diamond cubic Si, Y interstitial (Y_i), charge +2, spin 1/2, about C3v symmetry, nucleus: Si with 4 Si at 2.34 to 2.36 Å, 4.58 Å from the atom with the most spin, mean of 3 alike by r²SCAN on HSE06 geometries => Voronoi spin population of the atom 0.006 electrons